PBEsol gives ZrTiCu in P4/nmm an electronic DOS in a window of about ±0.4 eV centered on the Fermi energy of 0.770 states/eV per atom.

r²SCAN+D3(BJ) predicts that a neutral platinum-on-germanium antisite in PdPt5Ge2Si in Cm, monoclinic (27 atoms per supercell) has an electronic DOS in a window of about ±0.4 eV centered on the Fermi energy of 0.382 states/eV per atom.

PBEsol predicts that ruthenium-site palladium in Ga6IrRuBa2 in Fm-3m, cubic (sublattice concentration 1/4) has an electronic DOS in a window of about ±0.4 eV centered on the Fermi energy of 0.403 states/eV per atom.

r2SCAN gives NiHf3O in Cmcm, orthorhombic an electronic DOS in a window of about ±0.4 eV centered on the Fermi energy of 0.609 states/eV per atom.

SOGGA predicts that La4Pd2Sn5 in C2/m has an electronic DOS in a window of about ±0.4 eV centered on the Fermi energy of 0.540 states/eV per atom.

LDA gives Co3Si in P63/mmc an electronic DOS in a window of about ±0.4 eV centered on the Fermi energy of 1.388 states/eV per atom.

PBEsol predicts that calcium-site zirconium in CaSrBa2 in Cm, monoclinic (sublattice concentration 1/9) (remark: doubtful: a missing or small moment may come from starting with too little spin, or none) has an electronic DOS in a window of about ±0.4 eV centered on the Fermi energy of 1.539 states/eV per atom.

r²SCAN+rVV10 gives Ni substituting for Ru (next to 2 Al, 2 Rh, 4 Ru and 6 Ti) in Ti2Ru3RhAl2 in Pmm2 (1 in 12) an electronic DOS in a window of about ±0.4 eV centered on the Fermi energy of 0.281 states/eV per atom.

MS0 predicts that Ag2Pd3Sb in P2/m, monoclinic has an electronic DOS in a window of about ±0.4 eV centered on the Fermi energy of 0.374 states/eV per atom.

EV93 predicts that palladium-site cadmium in PdTi3 in Pm-3n, cubic (sublattice concentration 1/8) has an electronic DOS in a window of about ±0.4 eV centered on the Fermi energy of 1.317 states/eV per atom.

r²SCAN+SOC predicts that Ta3Mo5 in Cmmm has an electronic DOS in a window of about ±0.4 eV centered on the Fermi energy of 0.541 states/eV per atom.

HSE03 gives Nb10PtAu in P-1 an electronic DOS in a window of about ±0.4 eV centered on the Fermi energy of 0.731 states/eV per atom and an E_mix (ref. Nb5Pt and Nb5Au, both C2/m) of 2.931 meV atom⁻¹.